DFT results

Formula & System & Functional & Al-As distance at the transition state (a bond that the reaction forms) [Å] & C-As distance at the transition state (a bond that the reaction forms) [Å] & Al-C distance at the transition state (a bond that the reaction breaks) [Å] & Lower bound on the transition state's imaginary frequency [cm-1] \\
\hline
clean GaAs(001)(2×4)-β2 & reaction Al(CH3)3(g) → Al(CH3)2* + CH3* (dissociative adsorption) at the two atoms of one dimer (bare As and bare As), the dimer is a top one, 2.55 nm² cell & r2SCAN+rVV10 & 4.24 & 2.16 & 2.40 & 97 \\